MoSi2-type TaNi2
functional: RPA on RPBE's orbitals, for r2SCAN's lowest face
surface energy γ (RPA): 2.56 J/m²